First-principles data

PET-OMAD-S+D3(BJ) (machine-learned potential) predicts that Sc5In2GaN8 (Cm) has an arithmetic mean of the Voigt and Reuss shear moduli of 128.7 GPa, a Hill-averaged Young's modulus of 319.6 GPa, a Poisson's ratio (Voigt–Reuss–Hill average) of 0.242, a polycrystalline longitudinal sound velocity of 7.946 km/s, a polycrystalline transverse sound velocity of 4.637 km/s and a Debye temperature (elastic) of 687.8 K. GGA-PBE gives tetragonal Cs2PbBrI5 (I4mm) (remark: doubtful: it includes the strain energy of another functional's geometry) a formation energy of -1.01 eV/atom. r²SCAN0 gives Cs2AgAuI3Cl3 (Fmm2) a calculated bandgap of 2.33 eV. PBE+D3(BJ) predicts that trigonal WReS3Se (P3m1) has a density ρ of 8.384 g/cc, an average nearest-neighbor distance ⟨dNN⟩ of 2.422 Å, a lattice parameter a of 3.216 Å, a lattice parameter c of 12.05 Å and a ⟨d⟩ from the W site to its 6 NNs of 2.473 Å. r²SCAN gives orthorhombic Na2FeO4 (Cmcm) (spin-polarized, FM) an atomic volume of 13.4 Å³/atom. GGA-PBEsol gives orthorhombic K3Ca2SbO6 (Fddd) an atomic volume of 14.8 Å³/atom. r²SCAN gives CuAl3 (Pm-3m) a polycrystalline transverse sound velocity of 3.305 km/s and a Debye temperature (elastic) of 449.5 K. GGA-PBEsol predicts that tetragonal NbMoNi4Al2 (P4/mmm) (applied [001]–[100] shear of +1.5%) has an average nearest-neighbor distance ⟨dNN⟩ of 2.521 Å, a shortest Mo nearest-neighbour distance of 2.520 Å and a distance from Mo to its farthest first-shell neighbor of 2.538 Å.